Compound  Space group  Case  Functional  Remark  Result
the gas-phase dissociative ionization e⁻ + Te(NH2)2 → Te(NH2)⁺ + NH2 + 2 e⁻  -  -  CCSD(T)//ωB97X-D3(BJ)  not checked against measurements; a ground state's spin is unsure  thermochemical threshold Eth(0 K) 10.46 eV
the gas-phase reaction WOCl4(thf) → WOCl4 + THF  -  thf: tetrahydrofuran  PBE0-D3(BJ)  this method missed its lab check  bond dissociation energy at 298 K (as an enthalpy) 75.1 kJ/mol; ΔS_rxn at 298 K and 1 bar 174 J/(mol K)
gas-phase reaction [Zn(OSiMe3)2]2 → 2 Zn(OSiMe3)2  -  -  ωB97M-V//PBE0-D3(BJ)  not checked against measurements  enthalpy of dissociation at 298 K 166.2 kJ/mol; Gibbs free energy of reaction at 298 K and 1 bar 97 kJ/mol; Gibbs free energy of reaction at 500 K and 1 bar 46 kJ/mol; Gibbs free energy of reaction at 700 K and 1 bar -4 kJ/mol
zinc-blende GeSi  F-43m  Al on Ge's site, ordered model, charge -1, no free-carrier scattering, 1e20 defects/cm³  HSE06 (partly with r2SCAN force constants) + T-matrix and Boltzmann transport  the same calculation in r2SCAN missed its lab check on dopants that give free carriers; the real, disordered material conducts heat much less well  lattice thermal conductivity at 300 K with defect scattering from the mass difference only 96.0 W m⁻¹ K⁻¹; lattice thermal conductivity κL at 300 K including only the force-constant perturbation of the defect 103 W m⁻¹ K⁻¹
tungsten  Im-3m  isolated [100] nanowire with a diameter of 0.44 nm, made, 3 atoms per repeat, in a competing spin state with moments of up to 0.11 μB that sum to 0.32 μB  RPBE on rescaled r2SCAN geometries  -  energy per 3-atom cell relative to the spin state with moments of up to 0.14 μB summing to 0.26 μB -0.001 eV
zinc oxide  -  Mn dopant on a Zn site (Mn_Zn), charge +1, spin 2, about Cs symmetry  DD-PBE0 on HSE06 geometries  -  total spin population on the Mn atoms 3.72 electrons; total spin population on the O atoms 0.23 electrons; total spin population on the Zn atoms 0.04 electrons
formation of the H⁺ fragment ion from gaseous AlH(SH)⁺ by neutral loss of Al(SH)  -  -  ωB97M-V//ωB97X-D3(BJ)  not checked against measurements  reaction energy for dissociation at 0 K 8.07 eV
near-interfacial V_O in an amorphous HfO2/InGa3Zn2O8 bilayer, both layers amorphous  -  0.9 Å into the amorphous HfO2 from interface 2, at a site bonded to 2 Hf + 1 Zn  r2SCAN  one site in one model; one charge is only metastable; not converged with the cell's size; a lower structure may be missing; the same calculation in HSE06 missed its lab check  E(+2/+1) − EV, with EV of amorphous InGa3Zn2O8 2.76 eV; E(+2/0) − EV, with EV of amorphous InGa3Zn2O8 2.39 eV
cluster of 6 Sb atoms on a WS2 monolayer  -  lowest heaped or upright form  r2SCAN+rVV10  -  shortest Sb-Sb internuclear distance in the cluster 2.85 Å; shortest distance to a surface S atom 3.63 Å; Σq_Bader over the cluster atoms 0.13 e; net Hirshfeld spin moment of the cluster 0.0 μB; metal–support adhesion energy of the whole cluster, with the free cluster held in its adsorbed shape (positive if bound) 0.84 eV
clean Ru(0001) single-crystal surface  -  ordered monolayer of the thiol C7H8S (R-SH → RS* + ½ H2, R = benzyl), 4.54 molecules per nm², 2 per cell  optB88-vdW on rev-vdW-DF2 geometries  this kind of calculation missed its lab check; such changes were mostly too negative; noisy by about 0.05 eV  work function shift relative to the uncoated surface -1.75 eV
gallium nitride  -  Ir dopant on a Ga site (Ir_Ga), net spin 2 μB at charge 0 and 3 μB at charge -1  r2SCAN  such values missed their lab check  emission bandwidth at 0 K for hole capture by a center of charge -1 0.35 eV
silicon–oxygen bond hydrolysis by H2O(l) in hydrogen silsesquioxane modeled as the SiH3–OSiH3 cluster  -  3 further explicit waters, in pure water, associative path  DLPNO-CCSD(T)/CBS//B3LYP-D4 plus ωB97M-V/SMD solvation  this method missed its lab check  relative Gibbs energy of the pre-reactive complex (25 °C, separated reactants as zero) 27.3 kJ/mol; free energy of the adduct intermediate relative to the isolated reactants at 25 °C 101.6 kJ/mol; product-complex free energy at 25 °C, referenced to the free reactants 32.4 kJ/mol
solid Ru(C9H11O)(C5H5) (C9H11O has SMILES CCCC([O-])=C1C=CC=C1)  -  molecular crystal, space group P212121, 4 formula units per primitive cell, hypothetical packing copied from the Fe analogue  r2SCAN-D4//rev-vdW-DF2  the same calculation in rev-vdW-DF2 missed its lab check on differences between like compounds  magnitude of the static lattice energy (vibrations neglected) 105.7 kJ/mol; Δ_subH at 298 K (approximated by static Δ_subE − 2RT) 100.8 kJ/mol; DFT-D4 dispersion term in the electronic sublimation energy 63.3 kJ/mol
(-401) TB in β-Ga2O3  -  -  r2SCAN  not checked against measurements  ideal work of separation referenced to relaxed pristine surfaces 1.97 J/m²; ideal brittle fracture energy of the perfect lattice on the GB planes 2.95 J/m²
reaction Ta(NH2)Cp(CO)* → TaCp(NH)(CO)* + H* on N-terminated ε-TaN(10-11)  -  -  harmonic transition-state theory on optB88-vdW//rev-vdW-DF2  the same calculation in rev-vdW-DF2 missed its lab check on barriers  decadic logarithm of the forward rate coefficient in s⁻¹ at 200 °C 3.6; decadic logarithm of the forward rate coefficient in s⁻¹ at 300 °C 5.3; decadic logarithm of the forward rate coefficient in s⁻¹ at 400 °C 6.5; common logarithm of the rate constant of the back reaction in s⁻¹ per site, at 300 °C and unit coverages -2.2
m-zirconium dioxide  -  Co dopant on a Zr site (Co_Zr), net spin 4 μB at charge +1 and 5 μB at charge 0  r2SCAN  the same atoms are lower as another defect; the spin is unsure  configuration-coordinate difference ΔQ between the q = +1 and q = 0 equilibrium geometries 3.44 amu^½ Å; largest single-atom relaxation between charge states +1 and 0 0.36 Å
ClF3 adsorbed on α-cristobalite SiO2(101) with a mixed termination of 2.4 trimethylsiloxy and 2.4 OH nm⁻²  -  coverage 0.61 per nm², intact  RPBE-D3//r2SCAN+rVV10  not checked against measurements; distant slab atoms move, so it may depend on the cell's size; one of several forms of this termination; at best metastable, as a reacted form is lower in r2SCAN+rVV10  adsorption energy E_ads (negative = exothermic) -0.47 eV
WF6 adsorbed on fluorinated monoclinic HfO2(001), with 7.6 bridging F per nm²  -  coverage 0.95 per nm², intact  r2SCAN+rVV10  one of several forms of this termination; the surface is metastable, as it has a lower form  adsorbate net charge from Bader analysis -0.29 e; change in vacuum level on adsorption 0.26 eV
In-Ga-Zn oxide (amorphous, 4:2:3 metal atomic ratio)  -  O atom (of a hydroxyl; neighbours Zn at 2.02 Å (which has 4 O), In at 2.29 Å (6 O), Zn at 2.32 Å (5 O); H at 0.970 Å; 0.97 Å from the defect) at interstitial H (charge +1; as a hydroxyl; nearest metals Zn at 2.3 Å, Zn at 2.6 Å, Zn at 2.7 Å, In at 2.8 Å and In at 2.8 Å)  r2SCAN  not checked against measurements; a learned potential made the glass; without the cell's charged background, about 0.2 eV higher per unit of positive charge; with the core hole its sign may differ  O 1s binding energy shift without final-state effects, relative to the O average in the defect-free film 1.15 eV; O 1s BE shift (initial state only, same atom, defective minus pristine) 1.72 eV
InGaZnO4 (amorphous)  -  Ga atom (bonded to 4 O; 2.65 Å from the defect) at an O vacancy (charge 0; the missing O was bonded to 1 In, 1 Ga and 2 Zn; nearest metals In at 1.7 Å, Zn at 1.9 Å, Zn at 2.1 Å, Ga at 2.6 Å and In at 3.3 Å)  LAK on r2SCAN geometries  such values missed their lab check; a learned potential made the glass; the sign means little, as η is near 1  ⁷¹Ga NMR quadrupolar coupling parameter C_Q 22.8 MHz
magnesium oxide  -  Ga dopant on a Mg site (Ga_Mg), with the pure elements as reservoirs  rev-vdW-DF2 with HSE06 band edges  not checked against measurements  defect formation enthalpy with the Fermi energy at midgap 2.51 eV; most stable charge state with the Fermi level at midgap 1 e
wurtzite-type GaN with indium substituted on 8.33% of the cation sites  -  (0001) film at +2% biaxial strain, one quasi-random Ga44In4N48 cell  r2SCAN+rVV10  -  volume per cation site 23.92 Å^3; unit-cell c/a ratio 1.579; average internal structural parameter u 0.3821; mean biaxial stress (tension positive) 8.0 GPa
wurtzite AlN with 4.17% Zn and 4.17% Sn on the cation sublattice  -  stress-free, one quasi-random Al44Zn2Sn2N48 cell  r2SCAN+rVV10  -  effective coordination number of N 3.9; average bond length of N 1.899 Å
YPdGa  Pnma  r2SCAN structure, axes b < a < c  r2SCAN with spin–orbit coupling  -  product of bulk resistivity and electron mean free path for current along a, with constant mean free path 13.4 ×10⁻¹⁶ Ω m²; (ρ₀λ)_b, constant mean free path 13.8 ×10⁻¹⁶ Ω m²; product of bulk resistivity and electron mean free path for current along c, with constant mean free path 25.7 ×10⁻¹⁶ Ω m²; resistivity-mean free path product ρλ in the constant-λ approximation (from the orientationally averaged conductivity) 16.1 ×10⁻¹⁶ Ω m²